B-ended AlB₂ (0001) (aluminium diboride structure) covered by Ag (111) | r2SCAN+rVV10 | interfacial cleavage energy 2.14 J/m2 | W_adh (upper limit 2 × metal surface energy) 2.14 J/m2 | wetting angle 44 deg | equilibrium interfacial distance d_0 2.14 Å
TiSi₂ deposited on AlAs (001) | r2SCAN with HSE06 band edges (remark: this method failed a lab check: a barrier's change between two contacts on one III–V crystal; this method failed a lab check: a barrier's change between two nitrides or other such compounds on Si or Ge) | electron barrier height 0.76 eV | hole barrier height 1.23 eV
hexagonal NbN (101̄1) on top of MgAl₂Se₄ (0001) | r2SCAN+rVV10 | minimum interfacial distance 2.74 Å | interface dipole potential 0.08 eV
Cu2Sb on ZnO(0001) | r2SCAN meta-GGA | interface energy per unit area 0.93 J/m2